First-principles data

Q: What does ωB97M-V/C-PCM//B3LYP-D4 give for HF$_2$⁻ attack on SiH(OSiH$_3$)$_2$–OSiH$_3$ (molecular model of HSQ) in water with cleavage of the Si–O bond (microsolvated by 3 extra waters, 1 mol/L etchant, associative route) (remark: this method missed its lab check; the change with temperature is unreliable)?
A: The log10 of the Eyring rate per bond in s⁻¹ (80 °C, 1 mol/L of etchant) is 2.3.

Task: estimate the r²SCAN result for polar orthorhombic ZrO$_2$ (space group 29) with cation-site Ho at 6.25% and compensating O vacancies on 1.56% of the O sublattice (fully relaxed, single Zr$_{30}$Ho$_2$O$_{63}$ SQS) (remark: not checked against measurements; 4f levels left out).
Answer: computed band gap (counting any defect levels) 3.79 eV

Q: What does r²SCAN on r²SCAN+rVV10 geometries give for a Zr atom (in C11H24N3Zr; bonded to 3 N and 5 C, and to O of the surface) of reacted ZrCp(NMe2)3 (turned into C11H24N3Zr (with H from the slab, on O)) on Si$_{0.5}$Ge$_{0.5}$(100) with Si–OH and Ge–H on every dimer, alternating sides along the dimer row (adsorption density 0.82 nm⁻²) (remark: one random arrangement of the alloy; other products may be lower; less sure, as electrons probably drifted into a level that the hole pulls down)?
A: The Bader charge of Zr (with the core hole, counting its charge) is 2.26 e and the adsorbate's gain of Bader electrons with the core hole (which overstates the charge transfer) is 0.23.

Task: estimate the r²SCAN+rVV10 on rev-vdW-DF2 geometries result for an ordered monolayer of the alkyne C20H38 (R-C≡CH → RCC* + ½ H2, R = octadecyl) on bare Pt(111) substrate (5 molecules per square nanometre, with 1 in the computational cell) (remark: this kind of calculation missed its lab check; such changes were mostly too negative).
Answer: change in work function on coating -2.04 eV

Q: What does GGA-PBEsol give for rock salt AlN with Sr on 4.17% of the cation sites and Hf on 4.17% of the cation sites (stress-free, one quasi-random Al44Sr2Hf2N48 cell) (remark: not checked against measurements)?
A: The lattice constant a is 4.137 Å.

Task: estimate the LAK on r²SCAN geometries result for an O atom (bonded to 2 Ga and 1 Zn; 1.65 Å from the defect) at interstitial H (charge -1; as a hydroxyl; nearest metals Ga at 2.5 Å, Zn at 2.5 Å, Ga at 2.5 Å, Ga at 2.7 Å and Ga at 2.8 Å) in amorphous Ga-Zn oxide (Ga:Zn = 2:1) (remark: such values missed their lab check; a learned potential made the glass; metals trap two of the electrons).
Answer: quadrupole coupling C_Q of ¹⁷O -3.95 MHz

Q: What does r²SCAN + T-matrix and Boltzmann transport give for W$_{\mathrm{i}}$ in cubic BAs (space group F$\bar{4}$3m) (neutral defects, 1 × 10²⁰ cm⁻³, 300 K, RTA) (remark: this method missed its lab check; rough, as a distortion around the defect is nearly unstable)?
A: The phonon frequency (below which 50% of the heat is carried) is 1.1 THz and the phonon mean free path (below which 50% of the heat is carried) is 1500 nm.

Task: estimate the DD-PBE0 on HSE06 geometries result for the (Si$_{\mathrm{Al}}$ + Ti$_{\mathrm{Al}}$) complex in AlN (charge +1, spin 1/2, about C1 symmetry, nucleus: Si with 4 N at 1.75 to 1.78 Å, part of the defect, 3.19 Å from the atom with the most spin).
Answer: net spin on the atom (in its Voronoi cell) 0.007 electrons

Task: estimate the HSE06//r²SCAN+rVV10 result for the reaction HCl(g) → HCl(surface, split or whole) on (0001) surface of GaN, three quarters of its topmost gallium atoms capped by NH$_2$ and the remainder by NH$_3$, following adsorption of 3.8 HCl per square nanometer (cell area 1.05 nm²) (remark: not checked against measurements; a rebuilt layer, which a real surface needn't reach; the polar slab has an unscreened field).
Answer: mean reaction energy (from zero up to this coverage) -1.34 eV and mean reaction energy (from 1.9 per nm² up to this coverage) -1.23 eV

Q: What does PBEsol ΔSCF on r²SCAN+rVV10 geometries give for a surface O atom (bonded to H and 2 Hf, and to Hf of the adsorbate; donating an H bond to O; 0.5 Å below the adsorbate-free surface's top heavy atom) beside intact adsorbed HfCl4 on hydroxylated monoclinic HfO2(001), with 7.6 bridging OH per nm² (coverage 0.95 per nm²) (remark: its lab check passed, but had no case like this; partly dissociated, with a bond stretched by over 18%)?
A: The core-level O 1s binding energy (from the vacuum level of the adsorbate-free surface, calibrated to one measured line) is 536.65 eV and the core-level O 1s binding-energy shift (relative to the substrate's own line) is 1.24 eV.

Task: estimate the r²SCAN+rVV10//rev-vdW-DF2 result for Zn(C$_2$H$_5$)$_2$ adsorbed on the Mo(110) surface with 2.3 preadsorbed acetylacetonate ligands per nm² (1.75 nm² cell, acac: acetylacetonate) (remark: the same calculation in rev-vdW-DF2 missed its lab check on clean surfaces; it may split as it lands; the layer has a lower arrangement that the search missed).
Answer: adsorption energy (negative if bound) -1.65 eV

Task: estimate the optB88-vdW//rev-vdW-DF2 result for the reaction Al(N(CH3)2)* + H* → Al* + HN(CH3)2* on Al-terminated D023-ZrAl3(110) (remark: this method puts whole depositions too far uphill).
Answer: reaction energy (each species adsorbed separately) 0.13 eV

Q: What does HSE06 on r²SCAN geometries give for an In atom (neighbours O at 2.07, 2.14, 2.16 and 2.33 Å; H at 1.81 Å; nearest metal Zn at 3.30 Å; 1.81 Å from the defect) at an O vacancy holding two H (charge +2; as one H on metal and a hydroxyl; the missing O was bonded to 3 In; nearest metals In at 1.9 Å, In at 2.2 Å, In at 2.7 Å, In at 3.1 Å and In at 3.3 Å) in amorphous In-Zn-O with In:Zn = 5:1 (remark: such values missed their lab check, which had only other elements; a learned potential made the glass)?
A: The quadrupole coupling C_Q of ¹¹⁵In is 161 MHz and the field-gradient asymmetry η is 0.20.

Q: What does r²SCAN+rVV10 on r²SCAN geometries give for the recoil ejection of F from the surface of surface-fluorinated bixbyite In$_2$O$_3$(111), 3.4 bridging F nm⁻² (F knocked outward at 0° to the surface normal, no atom higher, 2 F-In bonds to the substrate, 1.78 nm² supercell at 0 K) (remark: not checked against measurements)?
A: The frozen-atom removal energy (to take neutral F far away with every atom frozen) is 5.24 eV.

Q: What does PBEsol ΔSCF on r²SCAN+rVV10 geometries give for a C atom (in a molecule with no bond to the surface; bonded to H, 2 C and Hf; one of 5 alike) of intact adsorbed HfCp(NMe2)3 on β-Si3N4(0001) with 6.0 NH2 and 6.0 NH per nm² (coverage 0.67 per nm²) (remark: its lab check passed, but had no case like this)?
A: The core-level C 1s binding energy (from the vacuum level of the adsorbate-free surface, calibrated to one measured line) is 289.19 eV.

Task: estimate the r²SCAN+rVV10//rev-vdW-DF2 result for SiCl$_4$ on the Si-terminated IrSi(011) surface (axes b < a < c) with a precoverage of 7.6 Cl per nm² (A = 1.57 nm²) (remark: the same calculation in rev-vdW-DF2 missed its lab check on clean surfaces).
Answer: adsorption energy (negative if bound) -0.36 eV and change in adsorption energy from the clean surface (positive if weaker) 0.17 eV

Q: What does CCSD(T) with measured sublimation enthalpies and rev-vdW-DF2's formation energy of the solid give for the reaction MoO2Br2(g) + 8/3 SiH3CH3(g) → MoSi2(s) + 2/3 SiBr3CH3(g) + 2 CO(g) + 7 H2(g)?
A: The reaction enthalpy at 298 K is -0.26 eV.

Task: estimate the HSE06 result for Sn$_{\mathrm{La}}$ in hexagonal La$_2$O$_3$ (space group P$\bar{3}$m1) (total magnetic moment 1 μB for q = -2 and 0 μB for q = -3) (remark: one charge is never the lowest (negative U); the same atoms are lower as another defect; such energies were too low in their lab check).
Answer: vertical photoionization energy (electron release from charge -3) 1.95 eV

Task: estimate the PBE0-D3(BJ)/SMD//B3LYP-D4 result for the aqueous cleavage of the Al-N bond of AlCl2(H2O)-NH2 (a cluster model of AlN) by HCl (3 further explicit waters, etchant at 1 mol/L, its parts already together, a path on which the metal first binds the new group) (remark: this method missed its lab check; includes the metal's uptake of water; the metal may hold too few waters).
Answer: Gibbs energy of the reactant complex relative to the separated reactants (25 °C) -36.7 kJ/mol, Gibbs energy of the first transition state relative to the separated reactants (Al-Cl forms, 25 °C) 7.3 kJ/mol, Gibbs energy of the intermediate relative to the separated reactants (with the bond whole and a new group other than water on the metal, 25 °C) -10.7 kJ/mol, Gibbs energy of the second transition state relative to the separated reactants (Al-N breaks and H transfer, 25 °C) 47.7 kJ/mol and Gibbs energy of the product complex relative to the separated reactants (25 °C) -22.9 kJ/mol

Task: estimate the DD-r²SCAN result for a vacancy of S in 2H-MoS2 (space group P63/mmc) (net spin 0 μB at charge 0 and 1 μB at charge -1) (remark: may be a broken-symmetry spin state).
Answer: transition level above valence band (0/-1) 0.75 eV and transition level below conduction band (0/-1) 0.62 eV

Q: What does r²SCAN give for an O atom (bonded to 1 Ga and 2 Zn; 3.13 Å from the defect) at interstitial H (charge -1; as a hydroxyl; nearest metals Ga at 2.4 Å, Zn at 2.4 Å, Zn at 2.5 Å, Zn at 2.6 Å and Zn at 2.7 Å) in amorphous Ga-Zn-O with Ga:Zn = 1:2 (remark: such values missed their lab check; a learned potential made the glass; metals trap two of the electrons, and in HSE06 such forms are almost never as stable as charge +1)?
A: The quadrupole coupling C_Q of ¹⁷O is 4.91 MHz and the field-gradient asymmetry η is 0.44.

Q: What does PBEsol on r²SCAN+rVV10 geometries give for Be/W co-substituted rutile TiO$_2$ (1 Be and 1 W per 16 f.u., each replacing one Ti) (lowest-energy configuration found, relaxed to zero stress, space group P1, parent rutile axes with a ≤ b) (remark: not checked against measurements; the rutile cell is partly reconstructed; the rutile cell can't hold a distortion that may lower it)?
A: The mean Born effective charge of Ti along a is 5.91 e, the mean Born effective charge of Ti along b is 6.05 e, the mean Born effective charge of Ti along c is 7.14 e, the mean Born effective charge of W along a is 7.98 e, the mean Born effective charge of W along b is 8.39 e and the mean Born effective charge of W along c is 6.92 e.

Q: What does PBE0-D3(BJ)/SMD//B3LYP-D4 give for the cleavage of the In–O bond of [In(OH)$_3$-OSi(OH)$_3$]⁻ (a cluster model for indium silicate) by HF$_2$⁻ in water (pathway other than the lowest located, new ligand first coordinates at the metal center, 3 additional waters treated explicitly, 1 molar etchant) (remark: this method missed its lab check; continuum solvation is poor at so high a charge; the metal has fewer neighbors than in many solids, so may react far more easily than its film; the metal may hold too few waters; ωB97M-V's barriers on metals are below measured ones; forms with a further bridge, which can be much lower, were left out)?
A: The Gibbs energy barrier at 25 °C (largest rise from the reactants or any minimum reached first) is 17.9 kJ/mol.

Q: What does ωB97M-V/C-PCM//B3LYP-D4 give for the oxidation of the Ge–Si bond in SiGe (modeled by the cluster GeH(SiH$_3$)(OH)-SiH$_3$) by H$_2$O$_2$ combined with HF in aqueous solution (3 additional explicit waters, 1 M preassociated etchant, alternative (not the lowest) path, multistep oxidation) (remark: this method missed its lab check; ωB97M-V's barriers for Ge and SiGe are far above those from measured etch rates)?
A: The Gibbs energy barrier at 25 °C (largest rise from the reactants or any minimum reached first) is 77.1 kJ/mol.

Q: What does r²SCAN+rVV10 on rescaled rev-vdW-DF2 geometries give for Pd in place of one Si atom 4.2 Å below the Si-terminated TaSi2(10-12) surface (remark: the same calculation in rev-vdW-DF2 missed its lab check on pure metals)?
A: The substitution energy (Pd taken from solid Pd, Si returned to solid Si) is 1.37 eV.

Task: estimate the RPBE + transition-state theory with a kT/h prefactor result for a Si dangling bond (backed by three Si) near the interface of Al2O3 on Si(001) (0.9 Å into the Si from interface 1, the upper (001) face of Si against Al2O3, total charge 0, reaction: Si-H + NH3 → Si-NH2 + H2) (remark: one path at one site in one model; an end point may not be fully relaxed; more than one step, with one saddle converged; not checked against measurements).
Answer: log10 of the zero-point-corrected reverse rate per second (at 125 °C) -5.5 and log10 of the zero-point-corrected reverse rate per second (at 400 °C) 2.3

Q: What does r²SCAN molecular dynamics give for a recoiling Al atom in AlF3 (α-AlF3 structure, bonded to 6 F, 176-atom cell at 0 K, kicked about 3° off [10-10], 40° from pointing at a bonded neighbour, on a line that passes 1.1 Å from the F atom 1.4 Å ahead)?
A: The farthest excursion of the struck atom (after a recoil of 35.7 eV) is 4.26 Å, the farthest excursion of the struck atom (after a recoil of 42.8 eV) is 4.83 Å, the farthest excursion of the struck atom (after a recoil of 51.4 eV) is 5.71 Å, the farthest excursion of the struck atom (after a recoil of 61.6 eV) is 6.39 Å, the farthest excursion of the struck atom (after a recoil of 74 eV) is 6.60 Å and the farthest excursion of the struck atom (after a recoil of 81 eV) is 6.61 Å.

Q: What does HSE06 give for a Ga vacancy near the interface of SiO2 on the polar faces of GaN (6.0 Å into the GaN from interface 1, the Ga face, (0001), of GaN against SiO2, at a site bonded to 4 N) (remark: one site in one model; a metastable level; the defect moves or rebonds away from this site; not converged with the cell's size; an unsure charge correction; this method missed its lab check)?
A: The vertical level above valence band of GaN (charge +3 to +2) is 2.39 eV, the relaxation energy after the vertical transition (charge +3 to +2) is 1.17 eV, the vertical level above valence band of GaN (charge +2 to +3) is -0.29 eV, the relaxation energy after the vertical transition (charge +2 to +3) is 1.52 eV and the mass-weighted displacement ΔQ between the charge states (+3/+2) is 8.9 amu^½ Å.

Task: estimate the r²SCAN result for Al on Si's site next to B on C's site in 4H-SiC (space group P63mc) (in its lowest form at each charge) (remark: not checked against measurements).
Answer: lowest principal value of the elastic dipole (positive if it expands the crystal) (charge 0) 1.8 eV, middle principal value of the elastic dipole (positive if it expands the crystal) (charge 0) 15.9 eV and highest principal value of the elastic dipole (positive if it expands the crystal) (charge 0) 16.8 eV

Task: estimate the r²SCAN result for an extra S atom in amorphous Ti35Si22N43 (in one cell, at the most stable site, with nearby atoms Ti 2.42, Ti 2.45, Ti 2.49, Ti 2.59 Å away) (remark: a most stable site has a host atom moved to another place, and a lower one may have been missed; a learned potential made the glass).
Answer: vibrational frequency of S in the fixed host (lowest of three modes) 219 cm⁻¹, vibrational frequency of S in the fixed host (middle of three modes) 298 cm⁻¹ and vibrational frequency of S in the fixed host (highest of three modes) 336 cm⁻¹

Task: estimate the PBE0-D3(BJ)//ωB97X-D3(BJ) result for the post-reaction complex for the gas-phase ligand metathesis BCl$_2$CH$_2$CH$_3$ + Zn(C$_2$H$_5$)$_2$ → BCl(CH$_2$CH$_3$)$_2$ + Zn(C$_2$H$_5$)Cl (2S+1 = 1) (remark: not checked against measurements).
Answer: enthalpy at 298 K relative to the separated reactants -132.5 kJ/mol

Q: What does optB88-vdW//rev-vdW-DF2 give for CH$_3$OH* → CH$_3$O* + H* on Ru(0001) with 3.1 nm⁻² of preadsorbed N,N'-dimethylacetamidinate (1.59 nm² cell, Me-amd: N,N'-dimethylacetamidinate) (remark: the same calculation in rev-vdW-DF2 missed its lab check on clean surfaces' barriers; it binds differently on the clean surface; the clean surface's cell may differ in width)?
A: The energy of the transition state less that on the clean surface, both relative to the gas is 0.39 eV.